1. freestanding (101)-oriented tetragonal HfO₂ (P42/nmc) thin film with a thickness of 6 cation layers, indices referred to a 3.6 × 3.6 × 5.2 Å cell, clean surfaces, 1 Be substituting for Hf and 1 O vacancy per 45 Å² surface cell, dopants in the top cation layer: r2SCAN+rVV10 (remark: this method missed its lab check; the doped film is only metastable; the doped film is only metastable with the dopants in the middle) segregation energy from the film's middle (negative if favorable) -2.099 eV per Be